crystal & space group & system & functional & remark & result \\
\hline
Cu1 Ga1 Mg1 Sr1 & R3m & - & DFT-r2SCAN & doubtful & average band velocity magnitude at E$_F$ 5.418 10⁵ m/s \\
GaAl3BAs5 & R3m & -1.5% biaxial strain in the (0001) plane & DFT-HSE06 & without LO-TO splitting & highest Γ-point phonon frequency 657 cm-1 \\
D019 WCo$_3$ & P6$_3$/mmc & under uniaxial strain of -1% in the [0001] direction & DFT-r2SCAN & without LO-TO splitting & highest Γ-point phonon frequency 293 cm-1 \\
Ca1 O2 Sr1 & R$\bar{3}$m & - & RPA@r2SCAN & - & formation energy per atom -3.11 eV atom⁻¹ \\